First-principles data

Ta2Ge in Pnma by DFT (r2SCAN) -> net magnetization 0.00 μB per atom
NpAl3 in Pm-3m by DFT (r2SCAN) -> net magnetization 0.00 μB per atom
FeTa2S6 in #12 by r²SCAN+U+rVV10 (remark: the magnetic order is undecided) -> net magnetization 0.00 μB per atom
CrZn15Ge16P32 in #82 by hybrid DFT (HSE06) (remark: the magnetic order is undecided) -> net magnetization 0.06 μB per atom
Ca3Ga2N4 in #15 by hybrid DFT (HSE06) -> net magnetization 0.00 μB per atom
SrCr10O15 in #64 by DFT (r2SCAN) -> net magnetization 0.00 μB per atom
Hf6ZrTi in #187 by DFT (r2SCAN) -> net magnetization 0.00 μB per atom
NiSnTeO6 in #163 by r²SCAN+U -> net magnetization 0.00 μB per atom
KCuO in I4/mmm by hybrid DFT (HSE06) -> net magnetization 0.00 μB per atom
Zr3Te2 in #139 by DFT (r2SCAN) -> net magnetization 0.00 μB per atom
Ag2ZnSnSeS3 in #8 by r²SCANh -> net magnetization 0.00 μB per atom
CsAuSiSe3 in C2/m by r²SCAN+rVV10 -> net magnetization 0.00 μB per atom
Mg2TeO5 in C2/c by DFT (r2SCAN) -> net magnetization 0.00 μB per atom
CuPdS2 in #53 by r²SCAN+rVV10 -> net magnetization 0.00 μB per atom
PbLaCuS3 in Pnma by r²SCAN+rVV10 -> net magnetization 0.00 μB per atom
Ti5S8 in #12 by DFT (r2SCAN) (remark: the magnetic order is undecided) -> net magnetization 0.00 μB per atom
Pd2Be in #139 by DFT (r2SCAN) -> net magnetization 0.00 μB per atom
Ti2GaSb3 in P-4m2 by DFT (r2SCAN) -> net magnetization 0.00 μB per atom
SiB6 in #166 by DFT (r2SCAN) -> net magnetization 0.08 μB per atom
InI2Br in #1 by r²SCAN+rVV10 -> net magnetization 0.00 μB per atom
NiTaO4 in I41md by r²SCAN+U -> net magnetization 0.17 μB per atom
MoSeS in Pnma by r²SCAN+D4 -> net magnetization 0.00 μB per atom
Ta4Nb3Pt in #123 by DFT (r2SCAN) -> net magnetization 0.00 μB per atom
Y4GeN3 in #194 by DFT (r2SCAN) -> net magnetization 0.00 μB per atom
CsFe2S3 in #63 by DFT (r2SCAN) -> net magnetization 0.00 μB per atom
Hg-1223 (Ba2Ca2Cu3HgO8) by DFT (r2SCAN) -> net magnetization 0.00 μB per atom
Bi7Ga16CrS32 in #79 by DFT (r2SCAN) (remark: the magnetic order is undecided) -> net magnetization 0.05 μB per atom
Y2PdAs2 in #186 by DFT (r2SCAN) -> net magnetization 0.00 μB per atom
KCr3S5 in #12 by DFT (r2SCAN) -> net magnetization 0.00 μB per atom
CuNbO3F in #2 by r²SCAN+U -> net magnetization 0.00 μB per atom
Ti3C2Se2 in #166 by DFT (r2SCAN) -> net magnetization 0.00 μB per atom
3R-GaSe by vdW-DF3-opt2 -> net magnetization 0.00 μB per atom